* tantalum atom replacing molybdenum in a free-standing 2H-MoTe₂ monolayer: r2SCAN+rVV10 + SOC (remark: such values missed their lab check) (0/-) charge transition level above the VBM 0.32 eV, (0/-) charge transition level below the CBM 0.72 eV, CTL (0/-1) w.r.t. vacuum -4.63 eV
* N-site Ti substitutional in a freestanding hexagonal BN sheet: dielectric-dependent range-separated hybrid r2SCAN (remark: the same atoms are lower as another defect; such values missed their lab check) (2+/+) charge transition level above the VBM 0.69 eV, CTL (+2/+1) w.r.t. vacuum -7.15 eV, (+/0) charge transition level above the VBM 3.15 eV, CTL (+1/0) w.r.t. vacuum -4.70 eV, (0/-) charge transition level above the VBM 5.67 eV, CTL (0/-1) w.r.t. vacuum -2.18 eV
* ferroelectric LiNbO3 [R3c], Ta on Nb's site: r2SCAN with HSE06 band edges (remark: spin-orbit coupling matters here, and is left out; less sure for a partly filled d or f shell; the carriers may be the host's own; a charge may not be stable; the host's gap is unsure) (4+/0) charge transition level above the VBM 0.97 eV, (4+/0) charge transition level below the CBM 4.06 eV
* alpha-Si3N4 [P31c], interstitial B: r2SCAN with HSE06 band edges (remark: a lower state may be missing; an unsure finite-size correction; the host's gap may be too narrow) (3+/2+) charge transition level above the VBM 1.55 eV, (3+/2+) charge transition level below the CBM 4.58 eV